Simulation summary

Within transition-state theory on optB88-vdW//r²SCAN+rVV10, MoOF4 adsorbed on a full inhibitor layer of acetylacetone (enol) (bound by Hacac → C5H7O2* + ½ H2; 3.3 per nm²), less one molecule per cell, on bare Mo(110) (1.54 nm² cell, gas at 10 Pa) (remark: not checked against measurements; its electronic state is in doubt; with estimated vibrations) is found to have a log10 of the equilibrium fractional coverage by the intact molecule at 400 °C, ignoring reactions of 0.0.
Within r2SCAN meta-GGA, an In atom (neighbours O at 2.08, 2.13, 2.13, 2.17 and 2.26 Å; nearest metal Ga at 3.02 Å; 2.52 Å from the defect) at an O vacancy (charge +1; the missing O was bonded to 3 In and 1 Ga; nearest metals In at 2.1 Å, In at 2.2 Å, In at 2.5 Å, Ga at 3.2 Å and Ga at 3.2 Å) in indium gallium oxide (amorphous, 1 In per 1 Ga) (remark: a learned potential made the glass; this form is never the stable one in HSE06) is found to have a local s spin magnetization inside the PAW sphere of 0.010 electrons, a p-orbital spin population in the atom's PAW sphere of 0.004 electrons and a d component of the site-projected spin magnetisation (PAW sphere) of 0.004 electrons.
Within HSE06 (partly with r²SCAN force constants) + T-matrix and Boltzmann transport, Pb_Ge in zincblende GeSi [F-43m] (ordered cell, neutral defect density 1e20 cm⁻³) (remark: the same calculation in r2SCAN missed its lab check; the real, disordered material conducts heat much less well) is found to have a mode-averaged phonon-defect scattering rate at ν = 0.5 THz of 0.038 ns⁻¹, a mode-averaged phonon-defect scattering rate at ν = 1 THz of 0.98 ns⁻¹, a mode-averaged phonon-defect scattering rate at ν = 1.5 THz of 17 ns⁻¹, a mode-averaged phonon-defect scattering rate at ν = 2 THz of 290 ns⁻¹, a mode-averaged phonon-defect scattering rate at ν = 3 THz of 54 ns⁻¹ and a mode-averaged phonon-defect scattering rate at ν = 4 THz of 53 ns⁻¹.
A substitutional sulfur atom occupying the silicon site at the (0001) stacking fault of type I3 (T2) in Si [P63/mmc] (defect charge of 0) was studied in r²SCAN (VASP), where its relaxation volume Ω_rel in the bulk-like region distant from the fault equals 0.2 Å3.
Within PBEsol on r²SCAN geometries, Ag on Ti's site in amorphous Ti47N33O20 (mean over sites) (remark: not checked against measurements; a learned potential made the glass; some hops don't start from their lowest state; some hops differ from the host atom's; sites were chosen for an easy hop of the host's atom) is found to have an E_bind to an adjacent Ti vacancy (> 0 for attraction) of 0.13 eV.
Within scalar-relativistic Hartree-Fock, an isolated pair of neutral Se and Nb atoms (lowest electronic state found, head-on collision, by centre-of-mass energy) (remark: not checked against measurements) is found to have an internuclear separation at closest approach for E = 1000 eV of 0.625 Å and an internuclear separation at closest approach for E = 3000 eV of 0.4484 Å.
Pd_Co in B20 CoSi was studied in RPBE (remark: not checked against measurements), where its P_min, lowest principal value of the elastic dipole tensor P_ij (P > 0 for expansion) equals 7.5 eV, its middle principal value of the elastic dipole tensor P_ij (positive = expands the crystal) equals 7.5 eV and its largest principal value of the elastic dipole tensor (positive for lattice expansion) equals 9.9 eV.
one Pt adatom on free-standing monolayer 1H-MoS2 with a 21.8° pentagon-heptagon tilt boundary containing S-S bonds was studied in HSE06+rVV10 on r²SCAN+rVV10 geometries (remark: not checked against measurements; leaving the opening costs more), where its barrier to cross the sheet from its landing position equals 1.07 eV and its penetration barrier through the sheet from the most stable site equals 2.13 eV.
[Sn(C3H4N2)(H2O)3]²⁺ = [Sn(C3H4N2)(OH)(H2O)]⁺ + H2O + H⁺ (aqueous) (ligand, in any protonation state: imidazole) was studied in ωB97M-V/SMD//B3LYP-D4 with no outer waters and a literature proton hydration energy (remark: this method missed its lab check; the method's mean absolute error on like measurements is 4.1 log units), where its negative base-10 logarithm of the acid dissociation constant at 25 °C equals -1.1 and its Δ_rG° at 25 °C equals -6.3 kJ mol⁻¹.
Within optB88-vdW//rev-vdW-DF2, adsorbed Si2H6 on Rh(111) with preadsorbed Cl at 6.0 atoms/nm² (surface cell area 1.01 nm²) (remark: the same calculation in rev-vdW-DF2 missed its lab check on clean surfaces; it may split as it lands) is found to have a chemisorption or physisorption energy (negative if bound) of -0.44 eV.
Within r²SCAN+rVV10, the band of the umbrella of CH3 bonded to N (mixed with the antisymmetric deformation of CH3 bonded to N; 4 modes per cell) at the reacting site after the step N-H* + SiMe2(NMe2)2 → N-SiMe(NMe2)2* + CH4 on β-Si3N4(0001) with 6.0 NH2 and 6.0 NH per nm² (1.5 nm² cell) (remark: such values missed their lab check in r2SCAN+rVV10; the product may have lower forms) is found to have an intensity-weighted average harmonic wavenumber of 1456 cm⁻¹ and a harmonic wavenumber with deuterium substituted for hydrogen of 1104 cm⁻¹.
Within r²SCAN-D4//ωB97X-D3(BJ), the gas-phase dissociative electron attachment e⁻ + InMe2(NHMe) → InMe(NHMe)⁻ + CH3 (remark: not checked against measurements) is found to have a thermochemical threshold at 0 K of 0.97 eV.
Within r2SCAN meta-GGA, Li_Ti in Al3Ti [I4/mmm] is found to have a Li Bader charge of 0.84 e, a local magnetic moment on Li of 0.0 μB, a V_rel of 1.6 Å3 and a nearest Li–Al separation of 2.69 Å.
Within r²SCAN+rVV10, TaN(100) slab (cubic polymorph), initially bare, with F surface coverage of 10.4 atoms per square nanometre (0.77 nm² surface cell) (remark: from a provisional projection; r2SCAN+rVV10's magnetism here may be an artefact; the slab may be too thin; the starting surface has a lower form) is found to have a mean ICOHP for F-Ta pairs where the added F binds to 1 Ta of -7.50 eV and an avg. F-Ta bond order from ICOBI, added F on 1 Ta of 0.88.
gaseous W(NH2)2 (name: diamidotungsten) was studied in PBE0-D3(BJ)//ωB97X-D3(BJ) (remark: a ground state's spin is unsure), where its electronic energy difference (triplet minus quintet) equals 0.32 eV.
Cu on Si's site in 4H-SiC [P63mc] (on the 2b site with 4 C neighbours at a mean 1.89 Å) was studied in r2SCAN meta-GGA (remark: the spin is unsure), where its Cu local moment for q = -2 (PAW sphere) equals 0.36 μB.
the gas-phase ion-pair formation e⁻ + RhCp(CO)(PF3) → RhCp(PF3)⁻ + CO⁺ + e⁻ was studied in ωB97M-V//ωB97X-D3(BJ) (remark: not checked against measurements), where its thermochemical threshold at 0 K equals 14.67 eV.
the intermediate of the MoO2(OH)-OMoO2OH + NH3 reaction (MoO3 cluster model, Mo–O cleavage, in water) (3 further explicit waters, etchant at 1 mol/L, a path on which the metal first binds the new group; at this point: with the bond whole and a new group other than water on the metal) was studied in ωB97M-V/SMD//B3LYP-D4, where its WBI of the Mo–O bond to the leaving group equals 0.68, its partial charge on the central Mo from IAO population analysis equals 1.91 e, its IAO partial charge of the leaving oxygen atom equals -0.85 e and its WBI(Mo–N, new bond) equals 0.36.
V_O near the a-HfO2/a-InGa3Zn2O8 interface (0.2 Å into the amorphous HfO2 from interface 1, total charge 0, reaction: the O vacancy + H2 → 2 H on its cations) was studied in r2SCAN meta-GGA (remark: one path at one site in one model; the products have a lower arrangement; not checked against measurements), where its formation energy of the final state from the neutral site and gas-phase H2 equals 0.39 eV.
AsH3 on clean TiN(100) (molecular adsorbate, areal density 0.86 nm⁻²) was studied in r²SCAN+rVV10 (remark: the program warned about an electronic state), where its shortest interfacial As-Ti bond, adsorbate As to substrate Ti equals 2.76 Å and its maximum change in As–H bond length upon adsorption equals -0.003 Å.
C_Zr in ZrHfO4 [Cmmm] was studied in r2SCAN meta-GGA, where its Bader charge of the C atom in charge state +4 equals 2.33 e, its Bader charge of the C atom in charge state 0 equals 2.33 e and its Bader charge of the C atom in charge state -2 equals 1.23 e.
Within r²SCAN-D4//ωB97X-D3(BJ), the gas-phase dissociation InCl(NMe2)2 → InCl(NMe2) + NMe2 (remark: not checked against measurements) is found to have a D_0 of 1.84 eV.
Within r²SCAN with HSE06 band edges, Y_Si in sinoite (Si2ON2) (optimal growth conditions for doping, Y at -4.18 eV and Si at -1.6 eV on a chemical-potential scale where the pure elements are 0) (remark: not converged with the cell's size; not checked against measurements) is found to have an energy of formation for net charge +2 with the electron chemical potential at the VBM of 5.32 eV, an energy of formation for net charge +1 with the electron chemical potential at the VBM of 5.86 eV, an energy of formation for net charge -1 with the electron chemical potential at the VBM of 7.13 eV and a defect formation enthalpy with the Fermi energy at midgap of 3.83 eV.
An O atom (bonded to 2 Ga and 1 Zn; to 1 In, 2 Ga and 1 Zn without the defect; 3.44 Å from the defect) at interstitial H (charge -1; as a hydroxyl; nearest metals Ga at 2.5 Å, Zn at 2.6 Å, Zn at 2.7 Å, In at 2.7 Å and Zn at 2.8 Å) in InGaZnO4 quenched into the amorphous state at 270 K ps⁻¹ was studied in r2SCAN meta-GGA (remark: not checked against measurements; a learned potential made the glass; it may ionize in a larger cell; metals trap two of the electrons, and in HSE06 such forms are almost never as stable as charge +1; includes a lasting rearrangement of the glass; without the cell's charged background, about 0.2 eV higher per unit of positive charge; with the core hole its sign may differ), where its initial-state oxygen 1s core-electron binding energy minus its mean value in the film without defects equals 0.41 eV and its defect-induced initial-state shift in the O 1s binding energy of the same atom equals 0.08 eV.
A surface Zn atom (bonded to 4 S; 3.9 Å below the surface's top heavy atom; one of 3 alike) of zinc-blende ZnS(110), with one H2S for each top Zn, a third of them split into SH and H was studied in PBEsol ΔSCF on r²SCAN+rVV10 geometries (remark: its lab check passed, but had no case like this; the surface is metastable, as it has a lower form), where its Zn 2p3/2 BE shift from the substrate signal equals -0.06 eV.
Within RPBE, Cu_Ni in NiSi2 [Fm-3m] (remark: not checked against measurements; the real crystal may never be dilute in its defects) is found to have a formation energy relative to the most stable Cu site in the extreme Ni-rich limit, where a native defect has zero formation energy of 1.43 eV, a formation energy relative to the most stable Cu site in the extreme Si-rich limit, where a native defect has zero formation energy of 0.00 eV and a relative formation energy of Cu (most stable site = 0) at chemical potentials midway between the two limits of 0.45 eV.
Within B3LYP-D4/C-PCM with no outer waters, the aqueous [In(NH3)(H2O)5]³⁺ ion (octahedral coordination, spin singlet) is found to have a d(In–NH3) of 2.193 Å, a shortest indium–water bond length of 2.212 Å and a greatest indium–oxygen bond length to an aqua ligand of 2.222 Å.
the aqueous cleavage of the Si-H bond of Si(OSiH3)3-H (a cluster model of silicon's native oxide) by water (3 further explicit waters, in pure water, associative path) was studied in ωB97M-V/SMD//B3LYP-D4 (remark: this method missed its lab check), where its gas-phase electronic contribution to the activation free energy at 25 °C equals 56.6 kJ mol⁻¹, its continuum solvation correction ΔΔG_solv to the free-energy barrier at 25 °C equals 1.5 kJ mol⁻¹, its ZPE correction to the activation free energy at 25 °C equals 1.1 kJ mol⁻¹, its thermal enthalpy term in the activation free energy at 25 °C equals -4.8 kJ mol⁻¹ and its entropic barrier −TΔS‡ at 25 °C equals 58.1 kJ mol⁻¹.
gaseous WCp(CO)⁺ (triplet, cation of: carbonyl(cyclopentadienyl)tungsten) was studied in ωB97X-D3(BJ), where its zero-point energy E_ZP equals 2.534 eV.
Within HSE06 on r²SCAN geometries, an O atom (bonded to 2 In and 1 Ga; 2.63 Å from the defect) at an O vacancy (charge 0; the missing O was bonded to 1 In, 1 Ga and 1 Zn; nearest metals Ga at 1.5 Å, Zn at 1.6 Å, In at 2.1 Å, In at 3.2 Å and In at 3.4 Å) in amorphous In-Ga-Zn-O (In:Ga:Zn = 4:2:3) (remark: such values missed their lab check; a learned potential made the glass) is found to have a C_Q (e²qQ/h) of ¹⁷O of 5.83 MHz.
The reaction O-H* + Zr(NMe2)4 → O-Zr(NMe2)3* + HNMe2 (Zr(NMe2)4 = tetrakis(dimethylamido)zirconium) at a full inhibitor layer of acetic acid (bound by AcOH + OH* → C2H3O2* + H2O; 4.5 per nm²), less one molecule per cell, on hydroxylated m-ZrO2(-111) with 4.5 bridging OH/nm² (cell footprint 1.33 nm², gas pressure set to 10 Pa) was studied in transition-state theory on ωB97M-V//r²SCAN+rVV10 (remark: not checked against measurements; an unconfirmed saddle; with estimated vibrations), where its log10 of the site-normalised net rate (s⁻¹) at 150 °C, parallel reactions not considered equals 4.2, its log10 of the site-normalised net rate (s⁻¹) at 250 °C, parallel reactions not considered equals 4.1 and its log10 of the site-normalised net rate (s⁻¹) at 350 °C, parallel reactions not considered equals 3.7.
the gas-phase reaction Zn(tBu)Cl → ZnCl + tBu was studied in PBE0-D3(BJ) (remark: the same calculation in ωB97M-V missed its lab check), where its BDE_298 equals 239.0 kJ mol⁻¹ and its ΔrS(298 K, 1 bar) equals 184 J/(mol K).